Within PBEsol, monoclinic Ga3In2P4As in #8 (uniaxial strain ∥ [100]: +2%, transverse dimensions constant) is found to have an E_strained − E_unstrained of 3.748 meV/atom and a uniaxial stress (tension positive) of 2.735 GPa.
Within optB88-vdW, monoclinic palladium diselenide in #14 (-1% (010) biaxial strain) is found to have an E_strained − E_unstrained of 1.542 meV/atom and a mean in-plane stress σ_∥ (positive = tensile) of -1.063 GPa.
orthorhombic cesium uranate in #65 (under uniaxial strain of +3% in the [100] direction) was studied in SG4, where its E_strained − E_unstrained equals 1.198 meV/atom and its uniaxial stress (tension positive) equals 0.561 GPa.
Hf3C2Sb in P63/mmc (+1.5% biaxial strain in the (0001) plane) was studied in r²SCAN (remark: doubtful), where its E_strained − E_unstrained equals 7.359 meV/atom.